When the gas-phase dissociative ionization e⁻ + BMe(NEt2) → B(NEt2) + CH3⁺ + 2 e⁻ is calculated with B2GP-PLYP-D3(BJ)//ωB97X-D3(BJ) (remark: not checked against measurements), the thermochemical threshold energy at 0 K is 12.69 eV.

We ran r2SCAN-D4//ωB97X-D3(BJ) on the gas-phase ion-pair formation e⁻ + CF3CF=CH2 → CF3⁻ + CH2=CF⁺ + e⁻ (parent molecule: 2,3,3,3-tetrafluoropropene) (remark: not checked against measurements) and found that its thermochemical threshold energy at 0 K is 11.59 eV.

When a ruthenium interstitial defect in titanium carbide (Fm-3m, #225) is calculated with PBEsol on r2SCAN geometries (remark: not checked against measurements), the solution energy (against bulk Ru) is 7.59 eV.

We ran r2SCAN+rVV10 on the reaction Si-H* + MoO2Cl2 → Si-MoO2Cl* + HCl (ligand exchange on a hydrogen-ended surface) on Si0.5Ge0.5(100)-(2×1), with one H on each dimer atom (1.22 nm² cell) (remark: one random arrangement of the alloy) and found that its length of the new Mo-Si bond in the product is 2.54 Å.

We ran HISS on V_O in a-In-Ga-Zn-O (In:Ga:Zn = 1:1:4) (remark: a learned potential made the glass; not checked against measurements) and found that its standard deviation over samples of the transition level (+2/0, between each charge's most stable site) is 0.21 eV.

When substitutional manganese on the aluminum site in wurtzite aluminum nitride (P6_3mc, #186) (charge -1, 5 unpaired electrons, no free-carrier scattering, 1e20 defects/cm³, averaged over directions) is calculated with r2SCAN + T-matrix and Boltzmann transport (remark: this method missed its lab check on dopants that give free carriers; leaves out scattering by the defect's spin or reorientation), the lattice thermal conductivity at 300 K (with only the defect's mass change) is 232 W/(m K).

We ran ωB97M-V/SMD//B3LYP-D4 on the third transition state in the aqueous cleavage of the Si-O bond of Si(OH)3-OSi(OH)3 (a cluster model of SiO2) by water (2 further explicit waters, in pure water, associative path; at this point: Si-O breaks and H transfer) and found that its Si-O Wiberg bond order (bond to the leaving group) is 0.41, its intrinsic atomic orbital charge on the central Si is 1.87 e and its intrinsic atomic orbital charge on the leaving O is -0.94 e.

When the reaction 3 RhF6(g) + 17/2 SiH3N(CH3)2(g) → Rh3Si4(s) + 9/2 SiF4(g) + 17/2 HN(CH3)2(g) + 17/2 H2(g) is calculated with ωB97M-V with measured sublimation enthalpies and rev-vdW-DF2's formation energy of the solid (remark: this method missed its lab check), the reaction enthalpy at 298 K is -58.35 eV.

When diffusion of aluminum-site copper via aluminum vacancies in fcc aluminum (path: the lowest for long-range travel) is calculated with RPBE, the migration barrier is 0.50 eV.

We ran HISS on interstitial oxygen in amorphous gallium zinc oxide (Ga:Zn = 1:1) (at a site where it rests at charge 0 as a peroxide ion, with O bonded to Ga at 1.88 Å, Zn at 1.99 Å, and O bonded to Zn at 1.98 Å, Zn at 1.98 Å) (remark: a learned potential made the glass; not checked against measurements, and a related check on crystals missed; a single hole may be bound too weakly; one site in one model) and found that its transition level below conduction band (0/-1) is 0.99 eV, its transition level below conduction band (-1/-2) is 1.70 eV, its transition level above valence band (0/-1) is 2.47 eV and its transition level above valence band (-1/-2) is 1.75 eV.

When the gas-phase dissociative ionization e⁻ + Ge(allyl)Me3 → GeMe3 + allyl⁺ + 2 e⁻ is calculated with r2SCAN-D4//ωB97X-D3(BJ) (remark: not checked against measurements), the thermochemical threshold energy at 0 K is 10.77 eV.

When a C atom (in a molecule with no bond to the surface; bonded to 3 H and C; one of 4 alike) of intact adsorbed SiH2(NEt2)2 on amorphous SiO2 surface at a coverage of 4.1 OH per nm² (coverage 0.69 per nm²) is calculated with r2SCAN on r2SCAN+rVV10 geometries (remark: one small patch, and a learned potential made the glass; the surface is metastable, as it has a lower form), the Bader charge of C (ground state) is 0.01 e, the Bader charge of C (with the core hole, counting its charge) is -1.10 e, the adsorbate's gain of Bader electrons with the core hole (which overstates the charge transfer) is 0.05 and the range of the initial-state C 1s shifts over the like atoms (highest less lowest) is 0.51 eV.

We ran DFT-LDA on titanium-doped Hf0.5Zr0.5O2 in the polar Pca2_1 phase, Ti on 12.5% of cation sites ((001) film at 0% biaxial strain, one quasi-random Hf14Zr14Ti4O64 cell) (remark: not checked against measurements) and found that its mean static permittivity (at fixed strain) is 26.4, its static permittivity normal to the film (at fixed strain) is 26.9, its mean optical permittivity is 5.63, its static permittivity along the long axis a (at fixed strain) is 23.1, its static permittivity along b (at fixed strain) is 29.2 and its static permittivity along the polar axis c (at fixed strain) is 26.9.

When the gas-phase protolysis RuCp2 + HCl → RuCpCl + CpH is calculated with transition-state theory with Eckart tunneling on ωB97M-V//ωB97X-D3(BJ) (remark: this method missed its lab check on rates), the log10 of the reaction probability per collision (100 °C, high-pressure limit) is -25.4, the log10 of the reaction probability per collision (200 °C, high-pressure limit) is -20.7, the log10 of the reaction probability per collision (300 °C, high-pressure limit) is -17.6 and the log10 of the reaction probability per collision (400 °C, high-pressure limit) is -15.4.

When the gas-phase reaction ZnEt2(thf) → ZnEt2 + THF (thf: tetrahydrofuran) is calculated with PBE0-D3(BJ), the Zn-O distance to the leaving ligand in the reactant is 2.436 Å, the total Wiberg-Mayer bond order to the leaving ligand is 0.05, the relaxed force constant of the bond that breaks is 14 N/m, the Bader charge on the leaving ligand in the reactant is 0.02 e and the electronic dissociation energy to unrelaxed fragments is 40 kJ/mol.

We ran CCSD(T)//ωB97X-D3(BJ) on the gas-phase dissociative ionization e⁻ + MoO2(OMe) → MoO2⁺ + OCH3 + 2 e⁻ (remark: not checked against measurements; some of this molecule's thresholds have a large triples correction) and found that its thermochemical threshold energy at 0 K is 13.01 eV.

When bulk solid Nb2Cl10 (molecular crystal, space group P21/c, 2 formula units per primitive cell) is calculated with rev-vdW-DF2, the mean Nb-Cl bond length is 2.387 Å, the shortest intermolecular Cl-Cl contact is 3.44 Å and the shortest intermolecular Nb-Cl contact is 4.34 Å.

We ran r2SCAN meta-GGA on the hydrogen–oxygen complex (H_i–O_i) in monoclinic hafnium oxide (in its lowest form at each charge) (remark: the pair may not be bound; not checked against measurements) and found that its relaxation volume (charge +2, Fermi level at the valence band top) is 8.3 Å³ and its relaxation volume (charge +2, Fermi level at the conduction band bottom) is 10.1 Å³.

When the gas-phase reaction HCl + Si(NH2)3 → H + SiCl(NH2)3 (second reactant: a molecular model of a K centre, which is a threefold Si with an unpaired electron; surface modeled: silicon nitride) is calculated with transition-state theory with Eckart tunneling on CCSD(T)//ωB97X-D3(BJ) (remark: not checked against measurements), the log10 of the rate constant in cm³ molecule⁻¹ s⁻¹ (100 °C, high-pressure limit) is -19.0, the log10 of the rate constant in cm³ molecule⁻¹ s⁻¹ (200 °C, high-pressure limit) is -17.7, the log10 of the rate constant in cm³ molecule⁻¹ s⁻¹ (300 °C, high-pressure limit) is -16.8 and the log10 of the rate constant in cm³ molecule⁻¹ s⁻¹ (400 °C, high-pressure limit) is -16.2.

When tetragonal (P42/nmc) ZrO2 with Y on 6.25% of the cation sites and compensating vacancies on 1.56% of the O sites (clamped to the polar phase's (111) plane at +3% biaxial strain, in its own lowest orientation, one quasi-random Zr30Y2O63 cell) is calculated with GGA-PBEsol (remark: the same calculation in r2SCAN+rVV10 missed its lab check; the tetragonal cell is distorted, and is tetragonal only on average), the energy relative to the monoclinic film is 20.9 meV per formula unit.

We ran ωB97M-V/SMD//B3LYP-D4 on the wet-etch step in which aqueous HF2⁻ and NH4⁺ together break the Mo-O bond of the MoO3 model MoO2(OH)-OMoO2OH (3 further explicit waters, etchant at 1 mol/L, its parts already together, a path on which the metal first binds the new group) (remark: this method missed its lab check; includes the metal's uptake of water; the metal may hold too few waters; forms with a further bridge, which can be much lower, were left out) and found that its electronic energy of the reactant complex relative to the separated reactants is -72.9 kJ/mol, its electronic energy of the first transition state relative to the separated reactants (Mo-F forms and H transfer) is -59.0 kJ/mol, its electronic energy of the intermediate relative to the separated reactants (with the bond whole and a new group other than water on the metal) is -81.8 kJ/mol, its electronic energy of the second transition state relative to the separated reactants (Mo-O breaks and 2 H transfers) is -49.9 kJ/mol and its electronic energy of the product complex relative to the separated reactants is -59.1 kJ/mol.

We ran PBE0-D3(BJ) on gaseous [InH2Et]2 and found that its dipole moment is 0.00 D, its HOMO energy is -7.15 eV, its calculated HOMO-LUMO gap is 6.29 eV, its zero-point energy is 407.3 kJ/mol, its standard entropy at 298 K is 458 J/(mol K) and its harmonic wavenumber of the strongest infrared band is 1169 cm-1.

When indium phosphide (F-43m, #216) (under a constant hydrostatic pressure of 8 GPa, in tension along [100], other stresses relaxed, stress and strain counted from the hydrostatic state) is calculated with r2SCAN meta-GGA (remark: on a k-mesh that may miss the band edges; past the first instability in r2SCAN), the calculated band gap (at 33.8% tensile strain) is 0.00 eV and the calculated band gap (at 35% tensile strain) is 0.00 eV.

When wurtzite AlN doped with 33.3% La on the cation sites ((0001) film at +3% biaxial strain, one quasi-random Al32La16N48 cell, single domain) is calculated with r2SCAN+rVV10 (remark: not checked against measurements), the elastic constant C11 is 159 GPa, the elastic constant C12 is 84 GPa, the elastic constant C13 is 98 GPa, the elastic constant C33 is 221 GPa and the elastic constant C44 is 52 GPa.